K8Hg2In5VTe16 (space group I-4m2) was studied in HSE, where its calculated E_gap equals 1.24 eV.

Within HSE, CsAcTe2 (space group Fd-3m) is found to have a calculated E_gap of 2.33 eV.

Within DD-r²SCANH with spin-orbit coupling, AgCu₂PS₄ (space group Pmn2₁, no. 31) is found to have a calculated E_gap of 2.46 eV.

Within r²SCAN, HfPd₅Te₂ (space group I4/mmm, no. 139) is found to have a calculated E_gap of 0.00 eV.

Within HSE, VO₂F·H₂O (space group P2₁, no. 4) is found to have a calculated E_gap of 3.30 eV.

Y2Zr2O7 (space group Fd-3m) was studied in HSE, where its calculated E_gap equals 4.42 eV.

terbium pyrogermanate (space group P1, no. 1) was studied in HSE (remark: 4f levels left out), where its calculated E_gap equals 5.61 eV.

spinel cadmium indium selenide (space group Fd-3m, no. 227) was studied in r²SCAN+rVV10, where its calculated E_gap equals 0.79 eV. In the lab, CdIn2Se4 (phase not stated) shows a band gap of 1.55 eV (298 K).